Computed values

Compound  System  Method  Remark  Result
freestanding Hf0.5Zr0.5O2 membrane with (100) faces and 6 cation layers, derived from the monoclinic P21/c polymorph  layer-by-layer Hf/Zr alternation, 1 O-to-NH substitution(s) per surface in a 27 Å² cell  HSE06 on r²SCAN+rVV10 geometries  not checked against measurements; sensitive to the arrangement of H; the k-mesh can miss a band edge  ionisation energy (mean of both faces) 6.81 eV; electron affinity (mean of both faces) 1.67 eV; theoretical band gap (counting any surface states) 5.15 eV
isolated ZrO2(111) slab of 8 cation planes built from the cubic P-43m phase  no adsorbates, symmetry imposed  r²SCAN+rVV10  not checked against measurements; keeps its phase only while its symmetry is held; the k-mesh can miss a band edge  ionisation energy (face with the higher vacuum level) 7.04 eV; ionisation energy (face with the lower vacuum level) 6.96 eV; electron affinity (face with the higher vacuum level) 2.98 eV; electron affinity (face with the lower vacuum level) 2.89 eV; theoretical band gap (counting any surface states) 4.07 eV
freestanding HfO2 membrane with (-101) faces and 8 cation layers, derived from the monoclinic P21/c polymorph  after replacement of 1 O with 1 NH per 35 Å² on each of the two surfaces  one-shot HSE06 on r²SCAN+rVV10 orbitals and geometries  not checked against measurements; sensitive to the arrangement of H; the k-mesh can miss a band edge  ionisation energy (mean of both faces) 6.24 eV; electron affinity (mean of both faces) 1.41 eV; theoretical band gap (counting any surface states) 4.83 eV
free-standing slab model of the anatase (I41/amd) TiO2 (110) surface containing 10 cation layers  without adsorbed species  one-shot HSE06 on r²SCAN+rVV10 orbitals and geometries  this method missed its lab check; the k-mesh can miss a band edge  ionisation energy (from the bulk band edge, mean of both faces) 7.96 eV